the gas-phase dissociative electron attachment e⁻ + Hguan → CH3CHNC(N(CH3)2)NHCH(CH3)2 + CH3⁻ (parent molecule: N,N'-diisopropyl-N'',N''-dimethylguanidine) was studied in PBE0-D3(BJ)//ωB97X-D3(BJ) (remark: not checked against measurements), where its thermochemical threshold energy at 0 K equals 3.13 eV. the electron-impact fragmentation of IrOF₄ gas into the cation IrOF₃⁺ and the atomic anion F⁻ was studied in r2SCAN-D4//ωB97X-D3(BJ) (remark: not checked against measurements), where its thermochemical threshold energy at 0 K equals 10.67 eV. Within PBE0-D3(BJ)//ωB97X-D3(BJ), the gas-phase dissociative electron attachment e⁻ + Ta(NtBu)(OH) → Ta(OH)⁻ + NtBu (remark: not checked against measurements) is found to have a thermochemical threshold energy at 0 K of 5.49 eV. Within ωB97M-V//ωB97X-D3(BJ), gas-phase CF₃⁺ formation via e⁻ + As(CF₃)₂ → As(CF₃) + CF₃⁺ + 2e⁻ (remark: not checked against measurements) is found to have a thermochemical threshold energy at 0 K of 11.45 eV. Within r2SCAN-D4//ωB97X-D3(BJ), the gas-phase dissociative electron attachment e⁻ + AsH(NHMe)2 → AsH(NHMe) + NHMe⁻ (remark: not checked against measurements) is found to have a thermochemical threshold energy at 0 K of 2.08 eV. the process SrS(g) + e⁻ → Sr⁺(g) + S(g) + 2e⁻ was studied in B2GP-PLYP-D3(BJ)//ωB97X-D3(BJ) (remark: not checked against measurements), where its thermochemical threshold energy at 0 K equals 9.15 eV. the gas-phase dissociative ionization e⁻ + GaHMe2 → GaMe2⁺ + H + 2 e⁻ was studied in ωB97M-V//ωB97X-D3(BJ) (remark: not checked against measurements), where its thermochemical threshold energy at 0 K equals 9.30 eV. the gas-phase ion-pair formation e⁻ + SiH2(NMe2)2 → SiH2(NMe2)⁺ + NMe2⁻ + e⁻ was studied in B2GP-PLYP-D3(BJ)//ωB97X-D3(BJ) (remark: not checked against measurements), where its thermochemical threshold energy at 0 K equals 9.66 eV. the electron-impact fragmentation of CF₃CO gas into the cation CF₂CO⁺ and the atomic anion F⁻ (parent molecule: trifluoroacetyl radical) was studied in PBE0-D3(BJ)//ωB97X-D3(BJ) (remark: not checked against measurements), where its thermochemical threshold energy at 0 K equals 9.84 eV. Within B2GP-PLYP-D3(BJ)//ωB97X-D3(BJ), the gas-phase dissociative ionization e⁻ + SnCl2(NMe2)2 → SnCl2(NMe2) + NMe2⁺ + 2 e⁻ (remark: not checked against measurements; a ground state's spin is unsure; the ion is taken intact, though it has a lower isomer) is found to have a thermochemical threshold energy at 0 K of 10.98 eV. the gas-phase dissociative ionization e⁻ + TiCl3(acac) → TiCl2(acac)⁺ + Cl + 2 e⁻ (acac: acetylacetonato) was studied in r2SCAN-D4//ωB97X-D3(BJ) (remark: not checked against measurements), where its thermochemical threshold energy at 0 K equals 9.95 eV. the gas-phase ion-pair formation e⁻ + AlMe2Br → AlMe2⁺ + Br⁻ + e⁻ was studied in B2GP-PLYP-D3(BJ)//ωB97X-D3(BJ) (remark: not checked against measurements), where its thermochemical threshold energy at 0 K equals 7.41 eV.